At the PET-OMAD-S (machine-learned potential) level, Mg3Cd4S2Se5 [R3m] shows an elastic constant C44 of 12.13 GPa. At the PET-OMat-S+D3(BJ) (machine-learned potential) level, Janus SnSSe shows an elastic constant C44 of 9.20 GPa and a Poisson's ratio (Hill average) of 0.264. According to PET-OMat-S (machine-learned potential), Mg2WB6 [P6/mmm] has an elastic constant C44 of 84.84 GPa. According to PET-OMat-S (machine-learned potential), Hf3Mo2N5 [R-3m] has an elastic constant C44 of 190.4 GPa, a Poisson's ratio (Hill average) of 0.347, a longitudinal speed of sound in a polycrystal of 5.713 km/s, a transverse speed of sound in a polycrystal of 2.765 km/s and an elastic Debye temperature of 415.0 K.